- Sn7GeO16 (Immm): r2SCAN r2SCAN phonon thermal conductivity in the a direction at 300 K from Boltzmann transport theory 25.40 W m-1 K-1, lattice contribution to the thermal conductivity along b at 300 K (Boltzmann transport, r2SCAN meta-GGA) 24.66 W m-1 K-1, lattice thermal conductivity along [001] at 300 K obtained by solving the BTE with r2SCAN force constants 29.01 W m-1 K-1, r2SCAN BTE mean free path Λ50 at 50% thermal conductivity accumulation at 300 K 74.6 nm, isotope-pure κph at T = 300 K, averaged over directions (BTE, r2SCAN) 27.40 W m-1 K-1, four-phonon (4ph) share of scattering among the phonons responsible for heat transport at 300 K from the Peierls–Boltzmann equation in r2SCAN 3.4 %
- Cu2CdGeTeSe3 (Cm): r2SCAN+rVV10 r2SCAN phonon thermal conductivity in the a direction at 300 K from Boltzmann transport theory 3.87 W m-1 K-1, lattice contribution to the thermal conductivity along b at 300 K (Boltzmann transport, r2SCAN meta-GGA) 4.03 W m-1 K-1, lattice thermal conductivity along [001] at 300 K obtained by solving the BTE with r2SCAN force constants 3.55 W m-1 K-1, r2SCAN BTE mean free path Λ50 at 50% thermal conductivity accumulation at 300 K 122.3 nm, isotope-pure κph at T = 300 K, averaged over directions (BTE, r2SCAN) 3.77 W m-1 K-1, four-phonon (4ph) share of scattering among the phonons responsible for heat transport at 300 K from the Peierls–Boltzmann equation in r2SCAN 15.2 %
- RbGeIO6 (P312): r2SCAN r2SCAN phonon thermal conductivity in the a direction at 300 K from Boltzmann transport theory 8.60 W m-1 K-1, lattice contribution to the thermal conductivity along b at 300 K (Boltzmann transport, r2SCAN meta-GGA) 8.60 W m-1 K-1, lattice thermal conductivity along [001] at 300 K obtained by solving the BTE with r2SCAN force constants 1.41 W m-1 K-1, r2SCAN BTE mean free path Λ50 at 50% thermal conductivity accumulation at 300 K 18.3 nm, isotope-pure κph at T = 300 K, averaged over directions (BTE, r2SCAN) 6.29 W m-1 K-1, four-phonon (4ph) share of scattering among the phonons responsible for heat transport at 300 K from the Peierls–Boltzmann equation in r2SCAN 10.7 %
- ilmenite ZnSnO3: r2SCAN r2SCAN phonon thermal conductivity in the a direction at 300 K from Boltzmann transport theory 7.61 W m-1 K-1, lattice contribution to the thermal conductivity along b at 300 K (Boltzmann transport, r2SCAN meta-GGA) 7.61 W m-1 K-1, lattice thermal conductivity along [001] at 300 K obtained by solving the BTE with r2SCAN force constants 5.88 W m-1 K-1, r2SCAN BTE mean free path Λ50 at 50% thermal conductivity accumulation at 300 K 46.1 nm, isotope-pure κph at T = 300 K, averaged over directions (BTE, r2SCAN) 7.12 W m-1 K-1, four-phonon (4ph) share of scattering among the phonons responsible for heat transport at 300 K from the Peierls–Boltzmann equation in r2SCAN 12.0 %